Calculated properties

According to r2SCAN, the Σ3 (112)[1-10] symmetric tilt CSL boundary in CsCl-type NiAl with Al substituted by Cu (substituting for Al 3.6 Å from the boundary plane, one solute atom per 0.80 nm²) (remark: not checked against measurements) has an energy of the segregated solute minus that of the solute on a substitutional site in bulk NiAl of -0.01 eV.